{"compound": "Pb2CuWO6", "space_group": "I4/m", "method": "DFT (PBEsol)", "cell volume per atom [Å^3/atom]": 13}
{"compound": "ZrSi2 (zirconium disilicide)", "space_group": "Fm-3m", "method": "PET-OMat-S (machine-learned potential)", "energy difference ΔE with respect to the Cmcm phase [meV/atom]": 859.7}
{"compound": "NbTiRu2O8", "space_group": "P2/m", "method": "PET-MAD-S 1.6 (machine-learned potential)", "modulus of rigidity (Hill average) [GPa]": 83.77, "Young's modulus (Voigt–Reuss–Hill average) [GPa]": 222.8, "Poisson's ratio νH in the Hill approximation": 0.330, "aggregate compressional wave velocity VP [km/s]": 7.396, "transverse elastic wave velocity in the polycrystal [km/s]": 3.729, "θD from elastic constants [K]": 562.9}
{"compound": "ordered Mg0.5Cd0.5S", "space_group": "P3m1", "method": "vdW-DF-C09", "remark": "without LO-TO splitting", "maximum zone-center phonon frequency (no LO-TO splitting) [cm-1]": 339}
{"compound": "BiSbTe3", "system": "two-dimensional (2D) nanosheet", "method": "hybrid DFT (HSE06)", "calculated min. direct gap [eV]": 1.422}
{"compound": "ordered GaP0.5As0.5", "space_group": "Cm", "method": "DFT (PBE)", "distance from arsenic to the closest atom in its first coordination shell [Å]": 2.466, "longest As bond length in the first coordination shell [Å]": 2.486}
{"compound": "Ge3SiO8", "space_group": "Immm", "system": "-1.2% uniaxial strain along [100]", "method": "rigid-ion Morse (force field)", "strain-induced change in total energy [meV/atom]": 1.958, "σ_uniaxial (tensile > 0) [GPa]": -5.771}
{"compound": "VZrCN", "space_group": "P3m1", "system": "keeping the VNbCN lattice", "method": "DFT (PBEsol)", "density of states within about 0.2 eV of the Fermi energy [states/eV per atom]": 0.755, "mean Fermi velocity ⟨vF⟩ [10⁵ m/s]": 2.504}
{"compound": "AgCu3Al", "space_group": "R3m", "method": "DFT (PBE)", "cell volume per atom [Å^3/atom]": 14}
{"compound": "Co2Ni2GeSi3", "space_group": "Pm", "system": "-0.5% biaxial strain in the (001) plane", "method": "DFT (PBE)", "longest Ge bond length in the first coordination shell [Å]": 2.629, "out-of-plane strain normal to (001) [%]": 0.457}
{"compound": "In2SiS", "space_group": "R3m", "method": "DFT (LDA)", "theoretical density [g/cm^3]": 4.582, "mean distance to the closest neighbouring atom [Å]": 2.548, "a [Å]": 4.256, "lattice parameter c [Å]": 20.09, "average distance from the Si site to its 4 nearest neighbors [Å]": 2.517}
{"compound": "MgZnSn2O6", "space_group": "R3", "method": "revPBE", "electron effective mass [m_e]": 0.23}